First-principles data

We ran r²SCAN+U on the (001) face of CrFeCa2O5 (space group Pnma, orthorhombic) and found that its surface energy is 1.44 J/m².
When alpha-V4As3 is calculated with DFT-r2SCAN, the bulk modulus is 99 GPa.
We ran DFT-r2SCAN on Sn3Li4 (space group Immm, orthorhombic) and found that its formation energy is -0.35 eV per atom.
When the (100) face of Hg2CuTe3 (space group Imm2, orthorhombic) is calculated with r²SCAN+rVV10, the surface energy is 0.39 J/m².
When pyrite-type MgSe2 is calculated with strained cells' stresses (r²SCAN), the longitudinal modulus, as AMSET was given it is 100 GPa.
When Mg8Dy3 (space group R-3m, rhombohedral) is calculated with r²SCAN+rVV10, the density is 4.21 g/cm³, the energy above competing phases is 19 meV/atom and the states at Fermi level is 0.48 per eV per atom.
When GaSc4S2 (space group Cmcm, orthorhombic) is calculated with DFT-r2SCAN, the bulk modulus is 91 GPa.
We ran PBE0 on monoclinic HfO2 (space group P21/c) (remark: without LO-TO splitting) and found that its highest zone-center phonon is 775 cm⁻¹. As measured, HfO2 (P21/c) has a highest zone-centre phonon of 774 cm⁻¹ (monoclinic, highest Raman-active mode, Raman spectroscopy).